Task: estimate the PBEsol result for rhombohedral Li6MoO6 (space group R-3).
Answer: volume 9.2 Å³ per atom

Task: estimate the PET-OMat-S (machine-learned potential) result for Fe4Pd4Pt5 (space group I4/m).
Answer: volume 14.0 Å³ per atom

Task: estimate the rev-vdW-DF2 result for trigonal Ge3S4Te2 (space group P3m1) (+0.5% (0001) biaxial strain).
Answer: volume 22.4 Å³ per atom

Q: What does PBEsol give for tetragonal Sr2Ti2Sb2OF2 (space group I4/mmm) (+2.25% (001) biaxial strain)?
A: The volume is 19.5 Å³ per atom.

Q: What does MACE-MPA-0 (machine-learned potential) give for hexagonal Pt2SnSi2 (space group P6_3/mmc)?
A: The volume is 17.8 Å³ per atom.

Task: estimate the rSCAN result for L12 TiAl3 (space group Pm-3m) (-0.75% (001) biaxial strain).
Answer: volume 15.3 Å³ per atom

Q: What does PET-OMat-S (machine-learned potential) give for monoclinic Bi2YInO6 (space group Pc)?
A: The volume is 15.1 Å³ per atom.

Q: What does PBEsol give for hexagonal ZrPdGe (space group P-6m2)?
A: The volume is 16.8 Å³ per atom.